Calculated properties

wurtzite mercury selenide(11-20) slab (No. 186), 10.9 Å slab by DFT-r2SCAN → electron affinity (EA) 4.79 eV
mercury sulfide, thin film exposing the (110) face, slab thickness of about 12 Å by DFT (LDA) → electron affinity (EA) 5.34 eV
rhombohedral ordered Sc0.5In0.5N (No. 166), neutral vacancy on the indium sublattice (VIn), relative to the pure elements, supercell of 28 atoms by DFT-PBEsol → energy of formation 4.73 eV
trigonal ordered In0.25Ga0.75S (No. 156), zinc dopant on a gallium site (ZnGa) (site 1 of 3), 1/12 substitution by SevenNet-l3i5+D3(BJ) (machine-learned potential) → ΔE_sub 0.59 eV